- free-standing (010) slab of monoclinic (P21/c) Hf₀.₅Zr₀.₅O₂ with 6 cation layers, interleaved Hf and Zr atomic planes, adsorbate-free: HSE06 on r2SCAN+rVV10 geometries (remark: not checked against measurements; the k-mesh can miss a band edge) χ (bulk CBM, two-surface average) 3.56 eV
- free-standing (111) slab of polar orthorhombic (Pca21) HfO₂ with 3 cation layers, polar direction c, at the film's own equilibrium in-plane lattice, areas of the bulk-truncated cell, no surface passivation: one-shot HSE06 on r2SCAN+rVV10 orbitals and geometries (remark: not checked against measurements; the k-mesh can miss a band edge) χ (bulk CBM, P⁺ surface) 1.20 eV, electron affinity E_vac − EC (bulk EC, surface with negative bound polarization charge) 2.59 eV
- free-standing (111) slab of polar orthorhombic (Pca21) ZrO₂ with 5 cation layers, c as the polar axis, unpassivated: one-shot HSE06 on r2SCAN+rVV10 orbitals and geometries (remark: not checked against measurements; the k-mesh can miss a band edge) χ (bulk CBM, P⁺ surface) 1.87 eV, electron affinity E_vac − EC (bulk EC, surface with negative bound polarization charge) 3.30 eV